r2SCAN predicts that SrCaSiSe₂S₂ (Pnma, orthorhombic) has a V/N of 28 Å³/atom. DD-r²SCANH with spin-orbit coupling predicts that Ba₂P₂O₇ (C2/c, monoclinic) has a computed band gap E_g of 9.2 eV. a learned potential, in random cells that it relaxed and DFT didn't gives Co2VSn (Fm-3m) (pair: Sn V) a MLIP ordering energy of 91 meV per atom. RPBE gives CoSn-type PtTl (compare: structure) a RPBE band gap of 0.00 eV. r²SCAN+rVV10 gives Ca₂Pd₃Ge (R3̄m, rhombohedral) an E_form of -0.8 eV/atom. r2SCAN gives Chevrel-phase PbMo₆S₈ a mass density of 5.99 g/cc, an energy above the convex hull of competing phases of -14 meV per atom, a cohesive energy of 4.81 eV/atom and a DOS(E_F) of 0.54 per eV per atom. Experiment gives it a density of 6.18 g/cm³ (Chevrel). r²SCAN+U gives NaAgCrO₅ (C2/c, monoclinic) a magnetic moment of 0.0 μB/atom. HSE06 gives CoAl₃O₆ (Pc, monoclinic) a computed band gap E_g of 4.2 eV.